Computed values

Cd7ZnS7Te (space group R3m), neutral S vacancy (site 6 of 7), 48-atom cell, from the pure elements
functional: r2SCAN
energy of formation: 3.06 eV

Ta$_6$WC$_7$ (space group C2/m), neutral vacant C site (site 3 of 4), supercell size: 56 atoms, reference: pure elements
functional: MACE-MPA-0 (machine-learned potential)
energy of formation: -0.21 eV

Ga$_6$Al$_2$NP$_7$ (space group Cm), neutral Al self-interstitial, supercell size: 48 atoms, reference: pure elements
functional: TM
remark: doubtful: it includes the strain energy of another functional's geometry
energy of formation: 3.32 eV

NbFe$_2$In (space group Fm$\bar{3}$m), neutral In on the Nb site, supercell size: 32 atoms, reference: pure elements
functional: PBEsol
energy of formation: 1.69 eV

ZrTiN$_2$ (space group P$\bar{3}$m1), neutral vacant N site (next to 3 Ti and 3 Zr), supercell size: 32 atoms, reference: pure elements
functional: r2SCAN
energy of formation: 3.27 eV

Sc$_2$PBi (space group R3m), neutral vacant Sc site (site 1 of 2), supercell size: 28 atoms, reference: pure elements
functional: N12
remark: doubtful: it includes the strain energy of another functional's geometry
energy of formation: 3.07 eV

TaPd$_9$Ga$_2$ (space group P4/mmm), neutral Pd on the Ta site, supercell size: 48 atoms, reference: pure elements
functional: PET-OMAD-S (machine-learned potential)
energy of formation: 2.48 eV

Ga$_2$Al$_2$N$_3$As (space group P1), neutral Al on the As site (next to 1 Al and 3 Ga), supercell size: 32 atoms, reference: pure elements
functional: SCAN+rVV10
remark: doubtful: it includes the strain energy of another functional's geometry
energy of formation: 2.54 eV

Mg$_7$Ga$_4$ (space group P$\bar{6}$m2), neutral Mg self-interstitial, Mg-rich limit, 33-atom supercell
functional: PET-OMat-S (machine-learned potential)
energy of formation: 0.40 eV

Sc$_4$Si$_3$ (space group I$\bar{4}$3d), neutral vacant Si site, Si-rich limit, 28-atom supercell
functional: HSE06
remark: doubtful: it includes the strain energy of another functional's geometry
energy of formation: 2.81 eV

La$_2$MnIr$_3$ (space group R$\bar{3}$m), neutral vacant Mn site, supercell size: 24 atoms, reference: pure elements
functional: HSE06
remark: doubtful: it includes the strain energy of another functional's geometry
energy of formation: 1.94 eV

Cd$_2$HgZnS$_4$ (space group P1), neutral vacant Cd site (site 2 of 2), supercell size: 32 atoms, reference: pure elements
functional: SevenNet-0 (machine-learned potential)
energy of formation: 3.14 eV

Cu$_7$Ge (space group Fm$\bar{3}$m), neutral vacant Cu site (next to 12 Cu), Ge-rich limit, 32-atom supercell
functional: HSE06
remark: doubtful: it includes the strain energy of another functional's geometry
energy of formation: 0.57 eV

Ca3Pt7Al2 (space group C2/m), neutral Pt-on-Ca antisite (20-fold site), 36-atom cell, from the pure elements
functional: HSE06
remark: doubtful: it includes the strain energy of another functional's geometry
energy of formation: 2.17 eV

Cd$_4$HgS$_3$Te$_2$ (space group Cm), neutral Hg on the Te site (next to 2 Cd and 2 Hg), supercell size: 30 atoms, reference: pure elements
functional: mBEEF
remark: doubtful: it includes the strain energy of another functional's geometry
energy of formation: 1.96 eV

Sr$_2$ZrTiO$_6$ (space group I4/m), neutral vacant O site (4-fold site), supercell size: 30 atoms, reference: pure elements
functional: PBEsol
energy of formation: 6.26 eV

Ti2In (space group P63/mmc), neutral C interstitial, 36-atom cell, from the pure elements
functional: PBEsol
remark: doubtful: the cell, or its vacuum, may be too small for this result
energy of formation: -0.72 eV

VW (space group Pm$\bar{3}$m), neutral vacant W site, W-rich limit, 32-atom supercell
functional: PBEsol
energy of formation: 3.88 eV

Ti$_3$VGeSi$_7$ (space group P2), neutral vacant Si site (site 6 of 7), supercell size: 36 atoms, reference: pure elements
functional: r2SCAN
energy of formation: 2.06 eV

KICl$_2$ (space group R$\bar{3}$m), neutral I on the Cl site, supercell size: 28 atoms, reference: pure elements
functional: HSE06
energy of formation: 0.60 eV

Ga$_4$Al$_3$Sb$_7$ (space group R3), neutral vacant Sb site (next to 3 Al and 1 Ga), supercell size: 28 atoms, reference: pure elements
functional: PET-MAD-S 1.6 (machine-learned potential)
energy of formation: 3.62 eV

In2Ga5Sb7 (space group R3m), neutral Ga vacancy (site 4 of 5), 42-atom cell, from the pure elements
functional: SOGGA11
remark: doubtful: it includes the strain energy of another functional's geometry
energy of formation: 1.81 eV

Ca$_2$Ir$_4$Ga$_3$Sn (space group P$\bar{4}$m2), neutral Ca on the Ga site (4-fold site), supercell size: 30 atoms, reference: pure elements
functional: HSE06
remark: doubtful: it includes the strain energy of another functional's geometry
energy of formation: 0.80 eV

Sc$_2$VRh$_5$B$_2$ (space group P4/mbm), neutral Rh on the vanadium site, supercell size: 40 atoms, reference: pure elements
functional: PBEsol
energy of formation: 0.70 eV